Simulation summary

Compound  Space group  experiment  Theory  Remark  Formation energy [eV/atom]
MgScZr  I4mm  -  hybrid DFT (HSE06)  -  -0.06
ZrPdCu₄  F4̄3m  -  AM05  -  -0.34
PbGeSi₄  P3m1  -  DFT (LDA)  doubtful: it includes the strain energy of another functional's geometry  0.23
GaBNAs  P6̄m2  -  PBEsol+D3(BJ)  doubtful: it relaxed to a cell whose proportions differ from the given one's by over 8%  0.22
Mg₂Hg₅STe₆  R3m  -  DFT (r2SCAN)  -  -0.45
BaSr₂Mg  P4/mmm  -  MACE-MPA-0 (machine-learned potential)  -  -0.02
ZrNbMoN3  P-3m1  -  r2SCAN+rVV10  -  -1.19
AgLiMgO2  C2/m  -  DFT (r2SCAN)  -  -1.61
Sr₂Cu  I4/mmm  -  SevenNet-l3i5 (machine-learned potential)  -  -0.02
ordered In₀.₅Al₀.₂₅Ga₀.₂₅S  I4̄2m  -  DFT-PBEsol  -  -0.73
BaSrCuZn  R3m  -  DFT (r2SCAN)  -  -0.13
ScRhGaAl₄  P4/mmm  -  revTPSS  -  -0.61
ordered Mg₀.₇₅Zn₀.₂₅Se₀.₂₅Te₀.₇₅  Cm  -  SOGGA  -  -0.71
Al₅AgS₈  F4̄3m  -  PET-MAD-S 1.6 (machine-learned potential)  -  -1.15
MnGe₄  Im3̄m  -  OFR2  -  0.20
ordered In₀.₂Ga₀.₄Al₀.₄P  Imm2  -  AM05  -  -0.41
AgAs3  R-3m  -  OFR2  -  0.16
sodium azide (NaN₃)  P4/mmm  NaN3 (R-3m): formation enthalpy = 0.0562 eV/atom (298.15 K)  SevenNet-l3i5+D3(BJ) (machine-learned potential)  -  -0.18
VRhCo₄  F4̄3m  -  DFT (r2SCAN)  doubtful  -0.10
ordered Mg₀.₂₅Cd₀.₅Hg₀.₂₅Te  Amm2  -  r2SCAN+D3(BJ)  -  -0.56
Ti₄SiN₃  R3̄m  -  vdW-DF3-opt2  -  -1.62
Ba2HfS2Se2  I4/mmm  -  PET-OMat-S (machine-learned potential)  -  -1.89
L12 CrPd₃  -  -  OFR2  -  -0.10
V₄Rh  I4/m  -  DFT (r2SCAN)  -  -0.30
Ta₃Nb₂Au  P4/mmm  -  DFT (r2SCAN)  -  -0.03
Lu₂ZrRh  P4/mmm  -  DFT (LDA)  doubtful: it includes the strain energy of another functional's geometry  -0.38
In₄Al₃P₄As₃  R3m  -  DFT-PBEsol  -  -0.31
MgW₄AlC₂  P6̄m2  -  SOGGA  -  0.06
Al₃PAs₂  Imm2  -  DFT-PBEsol  -  -0.48
Ag2FeBr4  Cmmm  -  hybrid DFT (HSE06)  -  -0.75
Ag₂ZnSiS₂TeSe  Cm  -  BEEF-vdW  -  -0.36
YScSn₂  Amm2  -  r2SCAN+SOC  -  -0.75